r²SCAN + SOC run on TiS5 in Cmcm, conduction electrons (remark: The undoped crystal's own electrons and holes change the coefficient by 10 μV/K or more up to 10¹⁹ per cm³ at 300 K, up to 10²⁰ at 600 K and up to 10²⁰ at 900 K, and the second set's often at heavier doping and lower temperature too. Those values hang on the gap, and on giving electrons and holes the same relaxation time. r2SCAN usually makes a gap too narrow. HSE06 gives these bands a gap of 0.06 eV) finished: Seebeck coefficient S at T = 300 K and doping concentration 1e+18 cm⁻³ = -34 μV K⁻¹, Seebeck coefficient S at T = 300 K and doping concentration 1e+19 cm⁻³ = -129 μV K⁻¹, Seebeck coefficient S at T = 300 K and doping concentration 1e+20 cm⁻³ = -51 μV K⁻¹, Seebeck coefficient S at T = 300 K and doping concentration 1e+21 cm⁻³ = -20 μV K⁻¹